DFT results

[r2SCAN on PBEsol geometries] Cu-Al compound CuAl (space group C2/m), random vacancies on the Cu sublattice, 6.0 per 100 lattice sites, or 12% of the Cu sites: rough share of the projected density of states at the Fermi level (on Al) = 30 %, rough share of the projected density of states at the Fermi level (on Cu) = 70 %